When Ba on Fr's site in Fr3Lu(PO4)2 [P-3m1] (site 2d at 1/3 2/3 0.23, in the growth that favours it most) is calculated with r²SCAN with HSE06 band edges (remark: further charges may be stable), the defect formation enthalpy with the Fermi energy at midgap is -0.08 eV.